1. HfO2/SiO2 dielectric stack on the (001) surface of Si0.5Ge0.5 constrained in plane to the Si lattice constant, model's only Si atom bonded to three Si and one O in the Si0.5Ge0.5 in a stack: PBEsol on HSE06 geometries (remark: atoms' shifts narrowly missed their lab check; one small model of the interface; the alloy is an ordered stand-in; the frozen core made Si's shifts 12% too large in test molecules) initial-state Si 2p binding-energy shift (relative to the mean line inside the Si0.5Ge0.5) 0.35 eV
2. La-doped HfO2/SiO2 gate stack on Si(001), model's only Si atom bonded to five O in the amorphous SiO2 on the channel's lower face in a stack: PBEsol on HSE06 geometries (remark: atoms' shifts narrowly missed their lab check; one small model of the interface; the frozen core made Si's shifts 12% too large in test molecules; includes this model's interface dipole) initial-state Si 2p binding-energy shift (relative to the mean line inside the Si) 1.92 eV
3. SiO2 on Si0.5Ge0.5(001) pseudomorphic to Si, model's only Si atom bonded to one Ge, one H, one O and one Si in the Si0.5Ge0.5 in a stack: PBEsol on HSE06 geometries (remark: atoms' shifts narrowly missed their lab check; one small model of the interface; the alloy is an ordered stand-in; the frozen core made Si's shifts 12% too large in test molecules) initial-state Si 2p binding-energy shift (relative to the mean line inside the Si0.5Ge0.5) 0.19 eV
4. SiO2 on Si0.75Ge0.25(001) strained to Si, model's only Si atom bonded to three Si and one H in the Si0.75Ge0.25 in a stack: PBEsol on HSE06 geometries (remark: atoms' shifts narrowly missed their lab check; one small model of the interface; the alloy is an ordered stand-in; the frozen core made Si's shifts 12% too large in test molecules) initial-state Si 2p binding-energy shift (relative to the mean line inside the Si0.75Ge0.25) -0.12 eV
5. Si4O5N2 on (001)-oriented Si, model's only Si atom bonded to four N in the amorphous Si4O5N2 in a stack: PBEsol on HSE06 geometries (remark: atoms' shifts narrowly missed their lab check; one small model of the interface; the frozen core made Si's shifts 12% too large in test molecules; includes this model's interface dipole) initial-state Si 2p binding-energy shift (relative to the mean line inside the Si) 1.46 eV
6. SiO2 on Si(001) under 1.5% biaxial compression, model's only Si atom bonded to two Si, one H and one O in the Si in a stack: PBEsol on HSE06 geometries (remark: atoms' shifts narrowly missed their lab check; one small model of the interface; the frozen core made Si's shifts 12% too large in test molecules) initial-state Si 2p binding-energy shift (relative to the mean line inside the Si) 0.28 eV
7. Si3N4 on the polar faces of Al0.25Ga0.75N, model's only Si atom bonded to five N in the amorphous Si3N4 in a stack: PBEsol on HSE06 geometries (remark: atoms' shifts narrowly missed their lab check; one small model of the interface; the frozen core made Si's shifts 12% too large in test molecules) Si 2p binding energy shift without final-state screening, with zero at the mean line inside the amorphous Si3N4 film 0.46 eV